W at the Pt position (site 3 of 3) in tetragonal Al1 Pt3 (P4/mbm, No. 127) (sublattice concentration 1/24) was studied in HSE, where its ΔE_sub equals 1.3 eV.

A (101)-oriented surface of tetragonal Au1 Ge2 Zr1 (P4/nmm, No. 129) (14.4-Å-thick slab) was studied in r²SCAN, where its computed band-gap energy equals 0.0 eV.